Relaxed structures from a DFT study of Pd on Si's site at the Lomer edge dislocation in Si (Fd-3m)

They can include metastable forms and reference structures, such as a clean host or a free molecule. Learned potentials proposed many of the starting structures, and made any amorphous part.

The defect in the dipole's cell (PdSi559, charge +2), relaxed in r2SCAN:
560
Lattice="19.118 -19.3038 -1.9265 19.1181 19.3038 1.9234 0 0 15.3992" pbc="T T T"
Si 29.319 -4.522 -0.111
Si 19.21 -17.251 -0.001
Si 21.221 -15.865 -0.002
Si 17.392 -15.849 -0.002
Si 15.893 -11.691 -0.003
Si 19.628 -11.743 -0.003
Si 23.469 -11.729 -0.003
Si 12.126 -11.569 -0.002
Si 25.447 -10.361 -0.003
Si 10.198 -10.298 -0.001
Si 14.05 -10.301 -0.001
Si 17.78 -10.325 -0.003
Si 21.548 -10.346 -0.003
Si 8.275 -6.473 0.001
Si 12.111 -6.475 0
Si 15.817 -6.313 -0.001
Si 19.518 -6.196 -0.001
Si 23.38 -6.169 0
Si 27.347 -5.992 -0.036
Si 31.284 -5.997 -0.032
Si 10.195 -5.234 0.001
Si 6.495 -5.019 0.001
Si 13.895 -5.02 0
Si 17.57 -4.812 -0.001
Si 21.38 -4.803 -0.003
Si 25.259 -4.729 -0.014
Si 33.37 -4.733 -0.011
Si 9.004 -1.239 0
Si 11.383 -1.24 0.001
Si 5.42 -0.761 0
Si 14.964 -0.759 0
Si 1.556 -0.707 0.001
Si 18.83 -0.705 0
Si 22.7 -0.664 -0.001
Si 35.927 -0.666 -0.001
Si 26.639 -0.583 -0.041
Si 31.989 -0.584 -0.037
Si 18.854 -18.594 1.923
Si 17.584 -14.493 1.922
Si 21.401 -14.495 1.923
Si 19.532 -13.111 1.922
Si 23.399 -13.13 1.922
Si 15.824 -13.005 1.922
Si 10.194 -9.02 1.925
Si 14.046 -9.019 1.925
Si 17.778 -8.989 1.923
Si 21.546 -8.957 1.923
Si 25.45 -8.917 1.913
Si 29.313 -8.904 1.912
Si 8.266 -7.748 1.926
Si 12.127 -7.749 1.926
Si 15.891 -7.626 1.925
Si 19.622 -7.563 1.923
Si 23.461 -7.567 1.923
Si 27.38 -7.454 1.906
Si 10.193 -3.989 1.925
Si 6.588 -3.719 1.926
Si 13.798 -3.72 1.924
Si 17.375 -3.455 1.923
Si 21.203 -3.432 1.922
Si 25.153 -3.341 1.917
Si 33.474 -3.343 1.919
Si 29.315 -3.066 1.864
Si 8.507 -2.472 1.925
Si 11.881 -2.472 1.926
Si 4.991 -2.093 1.925
Si 15.395 -2.09 1.925
Si 19.191 -2.047 1.924
Si 23.049 -2.017 1.922
Si 35.578 -2.019 1.921
Si 27.046 -1.887 1.907
Si 31.583 -1.888 1.91
Si 7.943 1.901 1.925
Si 12.443 1.902 1.925
Si 3.947 2.025 1.925
Si 16.441 2.026 1.926
Si 20.299 2.055 1.925
Si 24.101 2.089 1.92
Si 34.529 2.088 1.919
Si 27.625 2.447 1.908
Si 31.005 2.446 1.908
Si 10.192 3.12 1.925
Si 6.048 3.35 1.924
Si 14.339 3.35 1.926
Si 18.288 3.44 1.927
Si 22.122 3.456 1.925
Si 25.712 3.706 1.921
Si 32.921 3.704 1.918
Si 29.316 3.965 1.912
Si 8.258 7.494 1.923
Si 12.13 7.494 1.924
Si 16.038 7.575 1.925
Si 19.881 7.562 1.925
Si 23.615 7.616 1.924
Si 27.382 7.736 1.922
Si 10.194 8.939 1.921
Si 14.059 8.942 1.924
Si 17.959 8.957 1.925
Si 21.729 8.982 1.925
Si 25.462 9.006 1.923
Si 23.689 12.993 1.925
Si 16.129 13.133 1.927
Si 19.988 13.107 1.926
Si 18.127 14.498 1.924
Si 21.936 14.49 1.924
Si 19.207 -17.252 3.848
Si 21.22 -15.865 3.847
Si 17.39 -15.849 3.847
Si 15.893 -11.693 3.848
Si 19.628 -11.744 3.848
Si 23.474 -11.723 3.844
Si 12.124 -11.575 3.849
Si 25.453 -10.352 3.844
Si 10.198 -10.301 3.85
Si 14.048 -10.305 3.849
Si 17.78 -10.326 3.848
Si 21.549 -10.346 3.848
Si 8.275 -6.473 3.85
Si 12.112 -6.474 3.85
Si 15.82 -6.311 3.848
Si 19.524 -6.194 3.847
Si 23.391 -6.164 3.846
Si 27.349 -6.021 3.839
Si 31.278 -6.022 3.84
Si 13.897 -5.02 3.849
Si 17.576 -4.812 3.848
Si 21.39 -4.803 3.846
Si 25.282 -4.734 3.843
Si 33.345 -4.736 3.845
Si 29.314 -4.568 3.818
Si 9.003 -1.239 3.85
Si 5.417 -0.762 3.85
Si 14.967 -0.759 3.849
Si 1.55 -0.709 3.849
Si 18.837 -0.706 3.849
Si 22.715 -0.667 3.847
Si 35.913 -0.67 3.847
Si 31.969 -0.55 3.844
Si 26.661 -0.549 3.843
Si 7.547 0.552 3.849
Si 3.608 0.672 3.849
Si 20.657 0.712 3.85
Si 24.531 0.761 3.847
Si 34.101 0.76 3.846
Si 28.125 1.234 3.845
Si 30.506 1.233 3.845
Si 10.194 4.582 3.849
Si 6.174 4.748 3.849
Si 21.926 4.811 3.849
Si 25.612 5.008 3.845
Si 33.017 5.007 3.843
Si 29.315 5.213 3.839
Si 8.233 6.047 3.849
Si 12.154 6.046 3.849
Si 23.689 6.302 3.848
Si 27.4 6.459 3.845
Si 31.234 6.457 3.844
Si 25.46 10.288 3.849
Si 14.058 10.385 3.842
Si 16.047 11.734 3.85
Si 23.619 11.68 3.85
Si 12.129 11.846 3.836
Si 22.127 15.846 3.849
Si 18.302 15.869 3.849
Si 20.315 17.254 3.848
Si 10.195 -5.234 3.85
Si 6.493 -5.02 3.85
Si 11.383 -1.239 3.851
Si 12.838 0.553 3.85
Si 16.78 0.674 3.851
Si 14.214 4.749 3.85
Si 18.107 4.811 3.851
Si 16.108 6.174 3.851
Si 19.978 6.194 3.85
Si 17.962 10.346 3.851
Si 21.73 10.317 3.851
Si 19.886 11.74 3.85
Si 18.854 -18.594 5.772
Si 17.583 -14.495 5.772
Si 21.403 -14.492 5.77
Si 19.532 -13.112 5.772
Si 23.402 -13.126 5.771
Si 15.824 -13.005 5.773
Si 10.194 -9.019 5.774
Si 14.047 -9.018 5.773
Si 17.78 -8.988 5.771
Si 21.549 -8.954 5.771
Si 25.451 -8.921 5.772
Si 29.312 -8.912 5.772
Si 8.266 -7.747 5.775
Si 12.127 -7.749 5.775
Si 15.893 -7.625 5.773
Si 19.624 -7.562 5.772
Si 23.465 -7.564 5.772
Si 27.378 -7.468 5.772
Si 10.194 -3.989 5.775
Si 6.587 -3.719 5.775
Si 13.799 -3.72 5.774
Si 17.378 -3.456 5.772
Si 21.207 -3.433 5.771
Si 25.158 -3.341 5.771
Si 33.47 -3.344 5.773
Si 29.315 -3.097 5.772
Si 8.507 -2.472 5.774
Si 11.881 -2.472 5.775
Si 4.989 -2.094 5.774
Si 15.396 -2.09 5.774
Si 19.194 -2.048 5.774
Si 23.053 -2.018 5.772
Si 35.574 -2.021 5.771
Si 27.054 -1.894 5.771
Si 31.575 -1.895 5.773
Si 7.942 1.902 5.774
Si 12.444 1.903 5.775
Si 3.946 2.024 5.774
Si 16.443 2.027 5.775
Si 20.303 2.054 5.773
Si 24.105 2.091 5.773
Si 34.526 2.09 5.771
Si 27.628 2.464 5.772
Si 31.003 2.463 5.772
Si 10.192 3.121 5.774
Si 6.048 3.35 5.773
Si 14.339 3.351 5.776
Si 18.29 3.44 5.776
Si 22.124 3.456 5.775
Si 25.711 3.713 5.773
Si 32.923 3.71 5.771
Si 29.317 3.981 5.772
Si 8.26 7.498 5.771
Si 12.129 7.498 5.772
Si 16.034 7.58 5.773
Si 19.881 7.562 5.775
Si 23.617 7.614 5.774
Si 27.385 7.73 5.773
Si 10.194 8.946 5.77
Si 14.054 8.95 5.772
Si 17.959 8.957 5.775
Si 21.73 8.98 5.775
Si 25.465 9.002 5.774
Si 23.686 12.994 5.774
Si 16.117 13.138 5.773
Si 19.982 13.109 5.774
Si 18.117 14.498 5.773
Si 21.932 14.489 5.773
Si 19.21 -17.25 7.695
Si 21.222 -15.863 7.694
Si 17.392 -15.849 7.698
Si 15.894 -11.691 7.697
Si 19.629 -11.744 7.696
Si 23.473 -11.724 7.698
Si 12.126 -11.57 7.699
Si 25.453 -10.353 7.699
Si 10.198 -10.298 7.7
Si 14.051 -10.302 7.699
Si 17.781 -10.326 7.696
Si 21.549 -10.346 7.695
Si 8.274 -6.473 7.699
Si 12.112 -6.474 7.699
Si 15.82 -6.312 7.697
Si 19.524 -6.194 7.696
Si 23.391 -6.164 7.697
Si 27.349 -6.021 7.704
Si 31.278 -6.022 7.706
Si 10.195 -5.234 7.7
Si 6.493 -5.02 7.7
Si 13.897 -5.02 7.698
Si 17.575 -4.812 7.697
Si 21.39 -4.803 7.697
Si 25.282 -4.734 7.699
Si 33.345 -4.736 7.7
Si 29.313 -4.568 7.727
Si 9.003 -1.239 7.699
Si 11.383 -1.239 7.7
Si 5.417 -0.762 7.699
Si 14.967 -0.759 7.698
Si 1.549 -0.709 7.698
Si 18.837 -0.706 7.697
Si 22.715 -0.668 7.696
Si 35.913 -0.67 7.696
Si 31.969 -0.55 7.701
Si 26.661 -0.549 7.7
Si 7.547 0.552 7.698
Si 12.838 0.553 7.699
Si 3.608 0.672 7.698
Si 16.78 0.674 7.699
Si 20.657 0.712 7.698
Si 24.531 0.761 7.699
Si 34.101 0.76 7.698
Si 28.125 1.234 7.699
Si 30.506 1.233 7.699
Si 10.194 4.585 7.699
Si 6.175 4.75 7.698
Si 14.213 4.751 7.699
Si 18.105 4.812 7.699
Si 21.925 4.811 7.698
Si 25.612 5.008 7.702
Si 33.017 5.006 7.699
Si 29.315 5.213 7.706
Si 8.234 6.051 7.698
Si 12.153 6.051 7.699
Si 16.105 6.177 7.699
Si 19.978 6.194 7.699
Si 23.689 6.301 7.7
Si 27.4 6.459 7.701
Si 31.234 6.456 7.7
Si 17.959 10.349 7.699
Si 21.728 10.318 7.699
Si 25.46 10.289 7.697
Si 14.057 10.382 7.699
Si 16.042 11.738 7.699
Si 19.883 11.741 7.698
Si 23.617 11.68 7.698
Si 12.129 11.835 7.699
Si 22.125 15.846 7.698
Si 18.299 15.867 7.698
Si 20.312 17.253 7.697
Si 18.861 -18.59 9.619
Si 17.584 -14.493 9.621
Si 21.4 -14.495 9.62
Si 19.532 -13.11 9.621
Si 23.399 -13.13 9.621
Si 15.824 -13.004 9.622
Si 10.193 -9.018 9.624
Si 14.047 -9.017 9.623
Si 17.779 -8.989 9.62
Si 21.546 -8.957 9.62
Si 25.45 -8.918 9.629
Si 29.312 -8.904 9.632
Si 8.265 -7.747 9.624
Si 12.127 -7.748 9.624
Si 15.892 -7.625 9.622
Si 19.622 -7.563 9.62
Si 23.46 -7.568 9.62
Si 27.379 -7.456 9.636
Si 10.193 -3.99 9.624
Si 6.588 -3.719 9.624
Si 13.797 -3.72 9.623
Si 17.375 -3.456 9.621
Si 21.203 -3.433 9.621
Si 25.153 -3.341 9.624
Si 33.474 -3.343 9.626
Si 8.507 -2.472 9.623
Si 11.881 -2.472 9.624
Si 4.991 -2.093 9.623
Si 15.395 -2.09 9.623
Si 19.191 -2.047 9.623
Si 23.049 -2.017 9.622
Si 35.578 -2.02 9.621
Si 27.045 -1.886 9.636
Si 31.583 -1.888 9.637
Si 7.943 1.902 9.623
Si 12.443 1.903 9.623
Si 3.947 2.025 9.622
Si 16.441 2.027 9.623
Si 20.299 2.055 9.621
Si 24.1 2.089 9.624
Si 34.528 2.087 9.625
Si 27.625 2.447 9.636
Si 31.004 2.446 9.637
Si 10.192 3.121 9.623
Si 6.049 3.351 9.622
Si 14.338 3.351 9.624
Si 18.288 3.441 9.623
Si 22.121 3.457 9.623
Si 25.712 3.706 9.627
Si 32.92 3.703 9.624
Si 29.316 3.964 9.632
Si 8.259 7.498 9.626
Si 12.129 7.498 9.626
Si 16.034 7.58 9.626
Si 19.88 7.561 9.623
Si 23.615 7.616 9.624
Si 27.382 7.736 9.623
Si 10.194 8.946 9.627
Si 14.053 8.95 9.627
Si 17.958 8.957 9.623
Si 21.728 8.981 9.624
Si 25.462 9.005 9.623
Si 23.686 12.994 9.623
Si 16.117 13.138 9.624
Si 19.982 13.109 9.623
Si 18.117 14.498 9.623
Si 21.931 14.489 9.623
Si 29.315 -3.066 9.68
Si 19.208 -17.251 11.547
Si 21.221 -15.865 11.546
Si 17.394 -15.846 11.547
Si 15.893 -11.691 11.547
Si 19.628 -11.743 11.546
Si 23.469 -11.729 11.546
Si 12.126 -11.569 11.548
Si 25.447 -10.362 11.547
Si 10.197 -10.298 11.549
Si 14.05 -10.301 11.549
Si 17.78 -10.325 11.546
Si 21.548 -10.346 11.546
Si 8.274 -6.473 11.549
Si 12.111 -6.475 11.548
Si 15.817 -6.312 11.546
Si 19.517 -6.196 11.544
Si 23.38 -6.169 11.543
Si 10.195 -5.234 11.549
Si 6.494 -5.019 11.549
Si 13.895 -5.02 11.548
Si 17.57 -4.812 11.547
Si 21.38 -4.804 11.546
Si 9.003 -1.239 11.548
Si 11.383 -1.24 11.549
Si 5.42 -0.761 11.548
Si 14.963 -0.759 11.547
Si 1.556 -0.708 11.547
Si 18.829 -0.705 11.546
Si 22.699 -0.664 11.544
Si 35.926 -0.666 11.543
Si 7.548 0.553 11.548
Si 12.836 0.554 11.549
Si 3.611 0.673 11.547
Si 16.776 0.675 11.548
Si 20.648 0.714 11.546
Si 10.194 4.582 11.549
Si 6.174 4.748 11.547
Si 14.214 4.748 11.549
Si 18.107 4.81 11.548
Si 21.924 4.812 11.548
Si 25.61 5.009 11.549
Si 33.017 5.007 11.547
Si 29.314 5.22 11.549
Si 8.233 6.046 11.549
Si 12.153 6.046 11.549
Si 16.107 6.174 11.548
Si 19.977 6.195 11.549
Si 23.687 6.303 11.549
Si 27.397 6.462 11.548
Si 31.235 6.459 11.548
Si 17.962 10.346 11.547
Si 21.729 10.317 11.548
Si 25.459 10.29 11.547
Si 16.046 11.735 11.548
Si 19.885 11.74 11.547
Si 23.617 11.681 11.548
Si 22.126 15.846 11.547
Si 18.302 15.868 11.548
Si 20.315 17.254 11.546
Si 27.345 -5.994 11.577
Si 31.282 -5.995 11.579
Si 25.257 -4.73 11.556
Si 33.368 -4.733 11.557
Si 26.636 -0.581 11.582
Si 31.987 -0.586 11.585
Si 24.522 0.76 11.551
Si 34.108 0.757 11.552
Si 28.118 1.201 11.558
Si 30.509 1.198 11.559
Si 14.057 10.385 11.557
Si 12.127 11.847 11.563
Si 29.314 -4.522 11.655
Si 18.861 -18.591 13.474
Si 17.584 -14.493 13.472
Si 21.4 -14.495 13.471
Si 19.532 -13.11 13.472
Si 23.398 -13.131 13.471
Si 15.824 -13.004 13.472
Si 10.193 -9.018 13.473
Si 14.047 -9.017 13.473
Si 17.778 -8.988 13.471
Si 21.545 -8.956 13.471
Si 25.442 -8.928 13.471
Si 29.313 -8.911 13.472
Si 8.265 -7.746 13.474
Si 12.127 -7.748 13.474
Si 15.892 -7.624 13.473
Si 19.621 -7.562 13.471
Si 23.46 -7.566 13.471
Si 27.366 -7.476 13.471
Si 10.194 -3.991 13.474
Si 6.594 -3.72 13.475
Si 13.791 -3.722 13.473
Si 17.356 -3.457 13.472
Si 21.157 -3.437 13.471
Si 25.038 -3.329 13.47
Si 33.589 -3.334 13.473
Pd 29.314 -2.922 13.472
Si 8.51 -2.472 13.474
Si 11.878 -2.471 13.475
Si 5.001 -2.092 13.474
Si 15.384 -2.089 13.474
Si 19.165 -2.047 13.473
Si 22.98 -2.017 13.472
Si 26.965 -2.015 13.469
Si 31.663 -2.021 13.475
Si 35.647 -2.019 13.471
Si 7.943 1.901 13.473
Si 12.443 1.902 13.474
Si 3.946 2.024 13.473
Si 16.441 2.026 13.474
Si 20.3 2.053 13.473
Si 24.097 2.091 13.472
Si 34.531 2.091 13.471
Si 27.629 2.454 13.472
Si 31 2.453 13.471
Si 10.192 3.12 13.474
Si 6.048 3.35 13.473
Si 14.339 3.35 13.475
Si 18.288 3.44 13.474
Si 22.12 3.459 13.474
Si 25.711 3.706 13.473
Si 32.92 3.704 13.47
Si 29.315 3.974 13.472
Si 8.258 7.494 13.474
Si 12.13 7.494 13.474
Si 16.038 7.575 13.474
Si 19.88 7.562 13.474
Si 23.614 7.616 13.473
Si 27.381 7.736 13.472
Si 10.194 8.939 13.476
Si 14.059 8.942 13.474
Si 17.959 8.957 13.474
Si 21.728 8.982 13.474
Si 25.461 9.006 13.473
Si 23.688 12.994 13.472
Si 16.128 13.133 13.47
Si 19.987 13.107 13.471
Si 18.127 14.498 13.473
Si 21.936 14.491 13.473
Si 7.548 0.552 15.399
Si 12.836 0.554 15.4
Si 3.611 0.673 15.399
Si 16.776 0.675 15.4
Si 20.649 0.715 15.401
Si 24.523 0.759 15.393
Si 34.108 0.758 15.392
Si 28.119 1.2 15.385
Si 30.51 1.199 15.385
Si 10.194 4.581 15.399
Si 6.173 4.747 15.398
Si 14.214 4.747 15.4
Si 18.107 4.81 15.4
Si 21.924 4.812 15.399
Si 25.61 5.009 15.396
Si 33.017 5.007 15.394
Si 29.314 5.22 15.394
Si 8.233 6.045 15.398
Si 12.154 6.045 15.399
Si 16.108 6.173 15.399
Si 19.977 6.195 15.4
Si 23.688 6.303 15.399
Si 27.397 6.462 15.397
Si 31.235 6.46 15.396
Si 17.962 10.347 15.399
Si 21.729 10.319 15.399
Si 25.459 10.29 15.397
Si 14.065 10.374 15.399
Si 16.047 11.736 15.399
Si 19.885 11.742 15.398
Si 23.617 11.682 15.398
Si 12.141 11.827 15.399
Si 22.145 15.845 15.398
Si 18.348 15.864 15.398
Si 20.34 17.254 15.397
